First-principles data

1. ZnGeN₂(112̄0) surface (space group P3m1), film 8.0 angstroms in thickness: PBE surface formation energy 1.1 J/m^2